{"formula": "ordered Mg0.25Cd0.5Hg0.25Te", "sg": "No. 111", "xc": "SCAN+rVV10", "energy of mixing from MgCd3Te4 and MgHg3Te4 in the P-43m structure [meV/atom]": 2.479}